[r2SCAN] iron nitride (FeN2) (Pnnm): magnetization M = 0.62 μB per atom
[r2SCAN] rubidium mercury chloride (RbHgCl3) (P63/mmc): magnetization M = 0.00 μB per atom
[r2SCAN] magnesium manganese vanadium sulfide (Mg3Mn3V2S8) (P-3m1): magnetization M = 0.00 μB per atom
[r2SCAN] SrCoN (Pbcm): magnetization M = 0.00 μB per atom